Co4Ti3Mg(0001) surface (space group #166) was studied in RPBE, where its adsorption energy of intact NH3 (RPBE) equals -0.58 eV.
InSc2Se(10-10) surface (space group #194) was studied in RPBE, where its adsorption energy of intact NH3 (RPBE) equals -0.73 eV.
Within RPBE, the (001) surface of Y4ZrN5 (space group I4/m) is found to have an adsorption energy of intact NH3 (RPBE) of -0.41 eV.
The (131) surface of SrCuSn3 (space group Cmmm) was studied in RPBE, where its adsorption energy of intact NH3 (RPBE) equals -0.57 eV.